| compound | space group | functional | result |
|---|---|---|---|
| InMg2AgTe4 | Pmn2_1 | r2SCAN+rVV10 | computed band gap Eg 1.67 eV |
| Rh2O3 | R-3c | DFT-PBEsol | B0 256 GPa |